Calculated properties

Task: estimate the HSE06 result for the lead oxide Pb₃O₄ [Pbam, no. 55] (+4.5% [010] uniaxial strain, lateral dimensions fixed).
Answer: computed band gap Eg 1.9 eV
When unstrained Pb3O4 (red lead, P42/mbc) is measured, the band gap is 2.25 eV.

Q: What does rVV10 give for the sodium tin chloride NaSnCl₃ [Cmc2₁, no. 36] (remark: without LO-TO splitting)?
A: The highest Γ-point phonon frequency is 237 cm^-1.

Task: estimate the r2SCAN result for B₄As₃P [P4̄3m, no. 215].
Answer: formation energy per atom -0.2 eV atom⁻¹

Q: What does r2SCAN give for Ba₂CrSbO₆ [Fm3̄m, no. 225] (ε_biax = +1.5% in the (111) plane, all other strains zero)?
A: The largest single-site spin moment (m_max) is 2.607 Bohr magnetons, the strain energy Es is 7.134 meV per atom and the average in-plane stress (σxx + σyy)/2 (tensile > 0) is 5.599 GPa.